Calculated properties

With r2SCAN+rVV10//rev-vdW-DF2, we obtain for the reaction Rh(C2H4)2(Cp)* → Rh(C2H4)(Cp)* + C2H4* on Rh(111) precovered with 10.2 O per nm² (1.57 nm² cell) (remark: the same calculation in rev-vdW-DF2 missed its lab check on clean surfaces' barriers; includes a transfer of charge that depends on the cell, and is probably overstated; the slab's lower magnetic state isn't used) a reaction barrier measured from the adsorbed reactant of 0.46 eV. With ωB97X-D3(BJ), we obtain for gaseous Zr(CF3)(OMe)3⁻ (doublet, anion of: trimethoxo(trifluoromethyl)zirconium) a Hirshfeld charge on Zr of 0.51 e, a sum of Hirshfeld atomic charges over the CF3 group of -0.47 e, a q$_{Hirshfeld}$ per OCH₃ ligand of -0.34 e, an unpaired spin population on zirconium from Hirshfeld analysis of 0.85, a Hirshfeld spin population of the trifluoromethyl group of 0.05 and a spin population on each methoxido ligand from Hirshfeld analysis of 0.03. With HSE06 on r2SCAN+rVV10 geometries, we obtain for wurtzite AlN with 25% Y on the cation sublattice (stress-free, one quasi-random Al36Y12N48 cell) (remark: this method missed its lab check) a computed band-gap energy (counting any defect levels) of 4.1 eV. Calculations on a SrTiO$_3$/CaZrO$_3$ superlattice (perovskite structure, (111) orientation) (2 and 2 cation planes in turn, stress-free, space group R3) with DD-PBE0 on r2SCAN+rVV10 geometries (remark: not checked against measurements) yield a computed band-gap energy of 4.9 eV.